formula; case; method; shortest bond from adsorbate B to surface Sb [Å]; largest change in B-Cl bond length on adsorption [Å]
clean GaSb(110) with adsorbed BCl3; associative (non-dissociative) adsorption at 0.63 nm⁻²; r²SCAN+rVV10; 2.36; 0.145